First-principles data

Formula; Space group; Theory; Result
monoclinic HfTiS4; P2/m, monoclinic; r²SCAN+rVV10; "rms displacement at 298 K (Hf, a) 0.088 Å; rms displacement at 298 K (Hf, b) 0.073 Å; rms displacement at 298 K (Hf, c) 0.116 Å; rms displacement at 298 K (Ti, a) 0.096 Å; rms displacement at 298 K (Ti, b) 0.116 Å; rms displacement at 298 K (Ti, c) 0.141 Å"
tetragonal Rb2CoF4; I4/mmm, tetragonal; r²SCAN+U; "rms displacement at 298 K (Rb, c) 0.112 Å; rms displacement at 298 K (Rb, perpendicular to c) 0.121 Å; rms displacement at 298 K (Co, c) 0.095 Å; rms displacement at 298 K (Co, perpendicular to c) 0.084 Å; rms displacement at 298 K (F, c) 0.118 Å; rms displacement at 298 K (F, perpendicular to c) 0.122 Å"
anti-post-perovskite V3PN; -; r2SCAN; "rms displacement at 298 K (N, a) 0.065 Å; rms displacement at 298 K (N, b) 0.063 Å; rms displacement at 298 K (N, c) 0.065 Å"
Ti2Ni2InSb; I-42d; r2SCAN; "rms displacement at 298 K (Sb, c) 0.066 Å; rms displacement at 298 K (Sb, perpendicular to c) 0.065 Å"